Computed values

Compound, Space group, Case, Functional, Remark, Result
Sr₃Al₃Ge₂TaO₁₄, P321, -, SCAN, doubtful: it includes the strain energy of another functional's geometry, formation energy per atom -3.05 eV atom⁻¹
AgHfNbC, P2/m, -, optB88-vdW, doubtful: it includes the strain energy of another functional's geometry, formation energy per atom -0.44 eV atom⁻¹
Cu2CdGeTe4, Ama2, -, MACE-MPA-0 (machine-learned potential), -, formation energy per atom -0.16 eV atom⁻¹
TaAs₂, C2/m, -1% (001) biaxial strain, HSE06, -, computed energy band gap 0.00 eV